{"formula": "Zr2TaS6", "case": "neutral S vacancy (next to 2 Ta and 1 Zr) in a sheet, 27-atom cell, from the pure elements", "xc": "mBEEF", "remark": "doubtful: it includes the strain energy of another functional's geometry", "formation energy [eV]": 2.05}